With r2SCAN+U, we obtain for CaLa2FeO6 (P-1) an elastic constant (C44) of 75.9 GPa, an elastic constant (C55) of 57.3 GPa, an elastic constant (C66) of 51.8 GPa, an elastic constant (C14) of -6.9 GPa, an elastic constant (C15) of 2.0 GPa and an elastic constant (C16) of 22.0 GPa.
Calculations on hexagonal MgMoB4 (P6/mmm) with r2SCAN meta-GGA yield an elastic constant (C11) of 604 GPa, an elastic constant (C12) of 80.3 GPa, an elastic constant (C13) of 52.1 GPa, an elastic constant (C33) of 394 GPa and an elastic constant (C44) of 134 GPa.